Simulation summary

We ran DD-RSH-CAM on interstitial Ar in MgZn3Se4 (space group P-43m) (an ordered alloy) (remark: the carriers may be the host's own; a lower state may be missing; the guest may have taken a host atom's site; this method missed its lab check) and found that its (+2/0) transition level above the valence band is 1.01 eV and its (+2/0) transition level below the conduction band is 2.37 eV.